Li3MoO8P2 (space group C2/m) | r²SCAN+U | electron density of states mass: 6.4 m_e | effective density of conduction states at 300 K: 4e+20 per cm³ | distance to the next conduction band of its spin: 0.03 eV | hole mass: 12 m_e | hole density of states mass: 9.3 m_e | effective density of valence states at 300 K: 7.2e+20 per cm³
CaCoO6Sr3 (space group R-3c) | r²SCAN+U | effective density of valence states at 300 K: 6.9e+19 per cm³ | distance to the next valence band of its spin: 0.16 eV | distance to the valence top of the other spin: 0.22 eV
ordered Cs0.5Rb0.5S (space group Pnma) | r²SCAN+rVV10 | field gradient Vzz (Cs): 1.57 ×10²¹ V/m² | field gradient's asymmetry (Cs): 0.25 | quadrupole coupling size (Cs): 0.130 MHz | highest NQR line (Cs): 0.028 MHz | field gradient Vzz (Rb): -1.00 ×10²¹ V/m² | field gradient's asymmetry (Rb): 0.30
BrCl5Sr3 (space group C2/m) | r²SCAN+rVV10 | nearest neighbours (Sr–Cl): 2.86 Å | nearest neighbours (Sr–Br): 2.97 Å